DFT results

With PET-OMat-S+D3(BJ) (machine-learned potential), we obtain for GaIn<sub>4</sub>P<sub>5</sub> [#8] (under biaxial strain of -1.5% in the (010) plane) an energy relative to the unstrained structure of 4.386 meV/atom and an average in-plane stress (tensile positive) of -1.985 GPa.
Calculations on cubic barium metatitanate [#221] (under biaxial strain of -1.2% in the (001) plane) with PET-OMat-S (machine-learned potential) yield an energy relative to the unstrained structure of 3.712 meV/atom and an average in-plane stress (tensile positive) of -3.869 GPa.
Calculations on Ga<sub>3</sub>InS<sub>4</sub> [#156] (+3% [1-100] uniaxial strain) with PBE+D3(BJ) yield an energy relative to the unstrained structure of 5.288 meV/atom and a σ (uniaxial, tension positive) of 2.559 GPa.
Calculations on cubic gallium monophosphide (strained +3% in shear between [110] and [001]) with GFN1-xTB (tight binding) yield an energy relative to the unstrained structure of 3.092 meV/atom and a shear stress of 1.480 GPa.
Calculations on AlMg [#166] ([1-100] axis strained by -3%, remaining dimensions unchanged) with MEAM (force field) yield an energy relative to the unstrained structure of 4.589 meV/atom and a σ (uniaxial, tension positive) of -2.560 GPa.
Calculations on WReO6 [Pmma] (+3% uniaxial strain along [100]) with PET-OMAD-S (machine-learned potential) yield an energy relative to the unstrained structure of 8.395 meV/atom and a σ (uniaxial, tension positive) of 6.775 GPa.
With r²SCAN+D3(BJ)-ATM, we obtain for WSSe [#6] (under biaxial strain of -3.6% in the (001) plane) an energy relative to the unstrained structure of 45.91 meV/atom and an average in-plane stress (tensile positive) of -11.09 GPa.
Calculations on HfTiZr2O8 [I-42m] (+1.5% biaxial strain in the (110) plane) with PET-OMat-S (machine-learned potential) yield an energy relative to the unstrained structure of 2.113 meV/atom and an average in-plane stress (tensile positive) of 1.963 GPa.
With DFT (PBEsol), we obtain for In<sub>7</sub>P<sub>5</sub>As<sub>2</sub> [#160] (-1.2% [0001] uniaxial strain) an energy relative to the unstrained structure of 1.212 meV/atom and a σ (uniaxial, tension positive) of -1.216 GPa.
With DFT (PBEsol), we obtain for HgZnSTe [P3m1] (+1.5% biaxial strain in the (0001) plane, other dimensions held) an energy relative to the unstrained structure of 4.080 meV/atom and an average in-plane stress (tensile positive) of 1.774 GPa.
With GFN1-xTB (tight binding), we obtain for MoWS<sub>2</sub>Se<sub>2</sub> [#8] ([010] axis strained by +1.6%, remaining dimensions unchanged) an energy relative to the unstrained structure of 2.315 meV/atom and a σ (uniaxial, tension positive) of 2.508 GPa.
Calculations on a two-dimensional (2D) nanosheet of W<sub>3</sub>S<sub>5</sub>Se (uniaxial Δa/a<sub>0</sub> = +2.25% at fixed transverse dimensions, with a the shortest lattice vector) with DFT (r2SCAN) yield an energy relative to the unstrained structure of 6.529 meV/atom and an in-plane uniaxial stress (+ tensile, − compressive) of 3.130 N/m.
Calculations on t-hafnium(IV) oxide (under biaxial strain of +4.5% in the (001) plane) with PET-MAD-S 1.6 (machine-learned potential) yield an energy relative to the unstrained structure of 79.82 meV/atom and an average in-plane stress (tensile positive) of 23.88 GPa.
With DFT (PBEsol), we obtain for Hf<sub>2</sub>PbSrO<sub>6</sub> [#38] ([010] axis strained by -2.4%, remaining dimensions unchanged) an energy relative to the unstrained structure of 7.452 meV/atom and a σ (uniaxial, tension positive) of -6.993 GPa.
With hybrid DFT (HSE06), we obtain for Tl<sub>8</sub>C<sub>4</sub>Te<sub>2</sub>SeS [#160] (under biaxial strain of +1% in the (11-20) plane) (remark: doubtful: it includes the strain energy of another functional's geometry) an energy relative to the unstrained structure of -12.32 meV/atom.
Calculations on NiCoWMn [#69] (under biaxial strain of +0.75% in the (001) plane) with PET-OMAD-S (machine-learned potential) yield an energy relative to the unstrained structure of 2.203 meV/atom and an average in-plane stress (tensile positive) of 4.038 GPa.
With PET-OMat-S+D3(BJ) (machine-learned potential), we obtain for SnGe<sub>3</sub>O<sub>8</sub> [#71] (+0.8% [010] uniaxial strain) an energy relative to the unstrained structure of 0.693 meV/atom and a σ (uniaxial, tension positive) of 2.662 GPa.
With PET-OMat-S (machine-learned potential), we obtain for Th<sub>3</sub>Ge<sub>2</sub> [#127] (under biaxial strain of -1.5% in the (001) plane) an energy relative to the unstrained structure of 5.817 meV/atom and an average in-plane stress (tensile positive) of -2.336 GPa.
Calculations on LiCuBr2 [P-4m2] (+0.75% biaxial strain in the (001) plane) with PBE+D3(BJ) yield an energy relative to the unstrained structure of 0.159 meV/atom and an average in-plane stress (tensile positive) of 0.186 GPa.
With MACE-MPA-0 (machine-learned potential), we obtain for Sn<sub>3</sub>TiS<sub>4</sub>Te<sub>4</sub> [#12] (strained +3.6% in shear between [100] and [010]) an energy relative to the unstrained structure of 1.523 meV/atom and a shear stress of 0.472 GPa.
Calculations on CuPt-ordered AlGaAs<sub>2</sub> (+1.5% [0001] uniaxial strain) with GFN1-xTB (tight binding) yield an energy relative to the unstrained structure of 1.505 meV/atom and a σ (uniaxial, tension positive) of 1.398 GPa.
Calculations on Ti<sub>2</sub>WHfO<sub>8</sub> [#65] (-3% [100] uniaxial strain) with PET-OMat-S (machine-learned potential) yield an energy relative to the unstrained structure of 14.39 meV/atom and a σ (uniaxial, tension positive) of -13.58 GPa.
With GFN1-xTB (tight binding), we obtain for W<sub>6</sub>Ta [#69] ((010) plane strained biaxially by +2%, remaining dimensions unchanged) an energy relative to the unstrained structure of 27.93 meV/atom and an average in-plane stress (tensile positive) of 12.06 GPa.
Calculations on AlScSi<sub>2</sub>O<sub>7</sub> [#5] (under biaxial strain of +1.5% in the (100) plane) with rigid-ion Morse (force field) yield an energy relative to the unstrained structure of 4.365 meV/atom and an average in-plane stress (tensile positive) of 4.356 GPa.
Calculations on NbZrN<sub>2</sub> [#123] (under biaxial strain of -2.4% in the (110) plane) with SevenNet-l3i5 (machine-learned potential) yield an energy relative to the unstrained structure of 24.83 meV/atom and an average in-plane stress (tensile positive) of -15.14 GPa.
With SevenNet-l3i5 (machine-learned potential), we obtain for CuAgNaF<sub>4</sub> [#7] (strained +4.5% in shear between [010] and [001]) an energy relative to the unstrained structure of 1.077 meV/atom and a shear stress of 0.570 GPa.
With DFT (PBEsol), we obtain for Si<sub>2</sub>GeO<sub>6</sub> [#21] (-1% [100] uniaxial strain) an energy relative to the unstrained structure of 0.554 meV/atom and a σ (uniaxial, tension positive) of -1.174 GPa.
With DFT (PBE), we obtain for Sn<sub>3</sub>Ge<sub>5</sub> [#6] (strained +4.5% in shear between [100] and [010]) an energy relative to the unstrained structure of 5.504 meV/atom and a shear stress of 1.401 GPa.
Calculations on Al1 Ga1 In3 P5 [#44] (+3.6% shear strain between [100] and [010]) with SevenNet-0 (machine-learned potential) yield an energy relative to the unstrained structure of 2.381 meV/atom and a shear stress of 0.882 GPa.
Calculations on marcasite-type osmium diphosphide [#58] (+1.6% [010] uniaxial strain) with DFT (PBE) yield an energy relative to the unstrained structure of 5.758 meV/atom and a σ (uniaxial, tension positive) of 7.662 GPa.
With GFN1-xTB (tight binding), we obtain for Al1 Ga1 In2 N4 [#156] (-0.5% biaxial strain in the (0001) plane) an energy relative to the unstrained structure of 0.331 meV/atom and an average in-plane stress (tensile positive) of -0.745 GPa.
Calculations on GaIn<sub>3</sub>N<sub>4</sub> [#156] (under biaxial strain of +1.5% in the (0001) plane) with DFT (PBEsol) yield an energy relative to the unstrained structure of 5.017 meV/atom and an average in-plane stress (tensile positive) of 3.782 GPa.